Experiment gives GeO2 (rutile, P42/mnm) a band gap of 4.68 eV. r2SCAN gives GeO₂ in I4̄3m, No. 217 a calculated band gap of 4.63 eV.
r2SCAN+DMFT at 600 K with a fixed double counting, paramagnetic, with an assumed rate for phonons predicts that Fe₅Co₄Ge in R3̄m, No. 166 (double counting: fixed, bands: r2scan, kelvin: 600) has a resistivity at 600 K by DMFT of 126.3 μΩ cm and a paramagnet's Seebeck coefficient at 600 K by DMFT of -13 μV/K.
r2SCAN predicts that Ag₂MnGeSe₄ in I4̄, No. 82 has a shear modulus of 14 GPa and a Young's modulus of 37 GPa.
r2SCAN+rVV10 gives Li₂Pt₂Sn in P3̄m1, No. 164 a shear modulus of 26 GPa and a Young's modulus of 70 GPa.